Ta2W5 (#166), (0001) slab, slab thickness = 6.4 Å / rMS-RPBEl / density of states within about 0.2 eV of the Fermi energy: 1.014 states/eV per atom
NiAgCu2 (I4/mmm), (100) surface, 9.3 Å film / WC / density of states within about 0.2 eV of the Fermi energy: 0.582 states/eV per atom
Sc4O (#64) / HSE06 / density of states within about 0.2 eV of the Fermi energy: 1.154 states/eV per atom
Ba4GaO (#31), (100) slab, slab thickness = 10.6 Å / GGA-PBEsol / density of states within about 0.2 eV of the Fermi energy: 0.699 states/eV per atom
Fe (#191) / LDA / density of states within about 0.2 eV of the Fermi energy: 1.724 states/eV per atom / average Fermi velocity: 2.389 10⁵ m/s / largest single-site spin moment (m_max): 0.000 μ_B; vs lab value: Fe (γ (fcc), Fm-3m): ordered moment 0.7 μB (for Fe, approximate, metastable γ-Fe at low temperature)
YRhAu2 (#119) / LDA / density of states within about 0.2 eV of the Fermi energy: 0.400 states/eV per atom / average Fermi velocity: 5.086 10⁵ m/s
Hf3Ti2C2N3 (#44), (010) slab, slab thickness = 4.5 Å / HSE12 (remark: doubtful) / density of states within about 0.2 eV of the Fermi energy: 0.174 states/eV per atom
SrAu3 (R-3m), (11-20) surface, 4.7 Å film / AM05 / density of states within about 0.2 eV of the Fermi energy: 0.377 states/eV per atom
LuCo2Ge2 (#139), (100) slab, slab thickness = 5.8 Å / vdW-DF-cx / density of states within about 0.2 eV of the Fermi energy: 0.872 states/eV per atom
DyNiSb2 (#129) / LDA+U / density of states within about 0.2 eV of the Fermi energy: 0.591 states/eV per atom / electron spin polarization in an energy window around E_F: -5.13 % / largest single-site spin moment (m_max): 4.966 μ_B
ScCr2Te4 (#12) / TM / density of states within about 0.2 eV of the Fermi energy: 0.448 states/eV per atom / electron spin polarization in an energy window around E_F: 84.04 % / largest single-site spin moment (m_max): 3.404 μ_B
PtGaGe (#216) / optB86b-vdW / density of states within about 0.2 eV of the Fermi energy: 0.332 states/eV per atom / average Fermi velocity: 9.124 10⁵ m/s
Cr3C2 (Cmcm) / TM / density of states within about 0.2 eV of the Fermi energy: 0.724 states/eV per atom
Ca2Pd2Ag (#71), (100) slab, slab thickness = 4.5 Å / r²SCAN+SOC (remark: doubtful) / density of states within about 0.2 eV of the Fermi energy: 0.409 states/eV per atom
Au3GaSn (P21/m) / r²SCAN-L / density of states within about 0.2 eV of the Fermi energy: 0.344 states/eV per atom
MgSc4Ag5 (P4/mmm) / LDA / density of states within about 0.2 eV of the Fermi energy: 0.843 states/eV per atom
Mg2RhAu (#123), (110) slab, slab thickness = 11.4 Å / GGA-PBEsol / density of states within about 0.2 eV of the Fermi energy: 0.348 states/eV per atom
Mg2YAs2 (P-3m1) / r²SCAN / density of states within about 0.2 eV of the Fermi energy: 0.316 states/eV per atom
CaLa2Zn (#99), (110) slab, slab thickness = 12.9 Å / r²SCAN / density of states within about 0.2 eV of the Fermi energy: 1.108 states/eV per atom
Ta4Co5 (I4/mmm), (100) surface, 12.0 Å film / WC / density of states within about 0.2 eV of the Fermi energy: 0.976 states/eV per atom
YFeIrSi2 (#119), (100) slab, slab thickness = 8.0 Å / HSE06 / density of states within about 0.2 eV of the Fermi energy: 0.370 states/eV per atom / electron spin polarization in an energy window around E_F: 21.87 % / largest single-site spin moment (m_max): 2.970 μ_B
TiTa (#129), (100) slab, slab thickness = 14.7 Å / r²SCAN / density of states within about 0.2 eV of the Fermi energy: 1.500 states/eV per atom
Ti3GeC (#63) / r²SCAN+SOC / density of states within about 0.2 eV of the Fermi energy: 0.594 states/eV per atom
ZrNi2Si2 (#129) / WC / density of states within about 0.2 eV of the Fermi energy: 0.451 states/eV per atom